Calculations on an ordered monolayer of the phosphonic acid C10H6F17O3P (R-PO(OH)2 → RPO3H* + H*, R = 1H,1H,2H,2H-perfluorodecyl, H* on a surface anion) on bare (1-102) surface of α-Al2O3 (2.05 molecules per nm², 1 per cell) with optB88-vdW on rev-vdW-DF2 geometries (remark: not checked against measurements) yield a per-molecule reaction energy ΔEr (from the uncoated surface and gaseous reactant, ΔEr < 0 favorable) of -5.17 eV.